Compound, System, Functional, Remark, "log10(r_net / s⁻¹) per site at 150 °C, competing reactions neglected", "log10(r_net / s⁻¹) per site at 250 °C, competing reactions neglected", "log10(r_net / s⁻¹) per site at 350 °C, competing reactions neglected"
amorphous SiO2 with 4.1 OH/nm², "reaction O-[C3H9Si]* + MoCp2H2 → O-MoH(C5H5)2* + [C3H9Si]H (MoCp2H2 = bis(cyclopentadienyl)dihydridomolybdenum) at a full inhibitor layer of (dimethylamino)trimethylsilane (bound by SiMe3(NMe2) + H* → SiC3H9* + C2H7N; 2.8 per nm²), less one molecule per cell,, 1.45 nm² supercell, gas pressure 10 Pa", transition-state theory on rev-vdW-DF2//r2SCAN+rVV10, "not checked against measurements; from a constrained structure, not a true saddle; one patch of a glass that a learned potential made; the slab has a lower form; with estimated vibrations", -31.5, -25.6, -21.5